First-principles data

DFT (r2SCAN) run on Sm3DyHo4 (Pmn21), neutral Dy vacancy, Dy-rich finished: formation energy = 1.96 eV
DFT (r2SCAN) run on perovskite GdGaO3, V_Ga[0] defect, in the gallium-rich limit finished: formation energy = 9.21 eV
DFT (r2SCAN) run on rhombohedral ZrFe6Ge4 (R-3m, #166), V_Fe[0] defect, in the iron-rich limit finished: formation energy = 0.99 eV
DFT (r2SCAN) run on zircon LuVO4, v_O[0] defect, in the oxygen-rich limit finished: formation energy = 5.67 eV
DFT (r2SCAN) run on monoclinic Lu2WO6 (P2/c, #13), V_W[0] defect, in the tungsten-rich limit finished: formation energy = 14.20 eV
DFT (r2SCAN) run on L21 Ru2CrSn, V_Ru[0] defect, in the ruthenium-rich limit finished: formation energy = 1.34 eV
DFT (r2SCAN) run on tetragonal Sr2Bi2Ti2OF2 (I4/mmm, #139), V_O[0] defect, in the oxygen-rich limit finished: formation energy = 5.90 eV
DFT (r2SCAN) run on rhombohedral LaAlO3, V_Al[0] defect, in the aluminum-rich limit finished: formation energy = 13.02 eV
DFT (r2SCAN) run on orthorhombic LaCoGe2 (Cmcm, #63), V_Ge[0] defect, Wyckoff position 4c at (0, 0.46, 0.25), Ge-rich limit finished: formation energy = 1.95 eV
DFT (r2SCAN) run on monoclinic Ca2P2Se6 (P2_1/c, #14), V_P[0] defect, in the phosphorus-rich limit finished: formation energy = 2.52 eV
r²SCAN+rVV10 run on tetragonal Hg2SnSiAs4 (I-4, #82), V_Hg[0] defect, 2a site (0, 0, 0), Hg-rich conditions finished: formation energy = 1.32 eV
r²SCAN+rVV10 run on Ba2ZnAs2 (Ibam), neutral Zn vacancy, Zn-rich finished: formation energy = 1.56 eV
r²SCAN+rVV10 run on monoclinic Al4(P2S6)3 (C2, #5), V_Al[0] defect, 2a site (0, 0, 0), Al-rich conditions finished: formation energy = 5.47 eV
DFT (r2SCAN) run on orthorhombic Pt2Al (Pnma, #62), V_Pt[0] defect, Wyckoff position 4c at (0.05, 0.25, 0.21), Pt-rich limit finished: formation energy = 1.28 eV
DFT (r2SCAN) run on hexagonal PdBi (P6_3/mmc, #194), V_Pd[0] defect, in the palladium-rich limit finished: formation energy = 0.75 eV
DFT (r2SCAN) run on triclinic CuB2S4O16 (P-1, #2), V_S[0] defect, 2i site at (0.09, 0.42, 0.75), S-rich conditions finished: formation energy = 7.28 eV
DFT (r2SCAN) run on monoclinic Ir4Si5 (P2_1/m, #11), V_Si[0] defect, 2e site (0.49, 0.25, 0.92), under Si-rich conditions finished: formation energy = 1.93 eV
DFT (r2SCAN) run on hexagonal SrAl2As2 (P6_3/mmc, #194), V_Sr[0] defect, in the strontium-rich limit finished: formation energy = 2.51 eV
r²SCAN+rVV10 run on hexagonal BaTaSe3 (P6_3/mmc, #194), V_Se[0] defect, in the selenium-rich limit finished: formation energy = 2.78 eV
DFT (r2SCAN) run on orthorhombic ScFe6Ga6 (Immm, #71), V_Sc[0] defect, in the scandium-rich limit finished: formation energy = 2.39 eV
r²SCAN+U run on orthorhombic GdNiO3 (Pnma, #62), V_O[0] defect, lattice site 8d, (x, y, z) = (0.2, 0.55, 0.7), μ_O at the O-rich limit finished: formation energy = 2.12 eV
DFT (r2SCAN) run on hexagonal MgCo6P4 (P-6m2, #187), V_P[0] defect, Wyckoff site 3k, x = 0.81, y = 0.19, z = 0.5, phosphorus-rich growth finished: formation energy = 3.10 eV
DFT (r2SCAN) run on triclinic BiTaO4 (P-1, #2), V_Ta[0] defect, 2i site at (0.26, 0.68, 0.31), Ta-rich conditions finished: formation energy = 14.43 eV
r²SCAN+rVV10 run on triclinic C12H11CdCl2N5O3 (P-1, #2), V_Cd[0] defect, in the cadmium-rich limit finished: formation energy = 5.43 eV
DFT (r2SCAN) run on monoclinic CuNb13O33 (C2/m, #12), V_O[0] defect, 4i site at (0.03, 0, 0.62), O-rich conditions finished: formation energy = 3.52 eV
r²SCAN+rVV10 run on rhombohedral Th8Tc3Te4S (R-3m, #166), V_S[0] defect, in the sulfur-rich limit finished: formation energy = 4.61 eV
r²SCAN+U run on 15R-BaMnO3 (R-3m), neutral O vacancy, site 18h at 0.15 0.85 0.6, O-rich finished: formation energy = 2.48 eV
DFT (r2SCAN) run on cubic Ti3W (Fm-3m, #225), V_W[0] defect, in the tungsten-rich limit finished: formation energy = 1.92 eV
r²SCAN+rVV10 run on tetragonal MgCdGe2As4 (I-4, #82), V_Cd[0] defect, in the cadmium-rich limit finished: formation energy = 2.32 eV
DFT (r2SCAN) run on 3C-SiC (F-43m, #216), V_C[0] defect, in the carbon-rich limit finished: formation energy = 4.87 eV
DFT (r2SCAN) run on triclinic SrSiO3 (P-1, #2), V_O[0] defect, 2i site at (0.23, 0.89, 0.62), O-rich conditions finished: formation energy = 5.96 eV
DFT (r2SCAN) run on cubic SmScHgTl (F-43m, #216), V_Sc[0] defect, in the scandium-rich limit finished: formation energy = 1.13 eV